DFT results

(-111) face of monoclinic-phase HfO2 hydroxylated to 2.3 terminal and 2.3 bridging OH nm⁻² with 2.3 coadsorbed H2O nm⁻², C atom (in C5H7O2; bonded to O and 2 C; one of 2 alike) of reacted acetylacetone (enol) (split into C5H7O2 (on Hf) and H (on O)), adsorbed at an areal density of 0.76/nm²; r2SCAN+rVV10 (remark: other products may be lower); internuclear distance of the carbon-oxygen bond: 1.26 Å; shortest C-C bond distance: 1.41 Å; longest C–C bond length: 1.50 Å; z − z(top heavy atom of the adsorbate-free surface): 2.3 Å